Task: estimate the LDA result for a neutral Co-site vacancy (VCo) in ScCoP (Pnma, no. 62) (24-atom cell).
Answer: electronic DOS in a window of about ±0.4 eV centered on the Fermi energy 0.690 states/eV per atom, electron spin polarization in an energy window around EF -4.03 %, total spin magnetic moment of the cell 1.849 μB and max. atomic spin moment ms 0.365 μB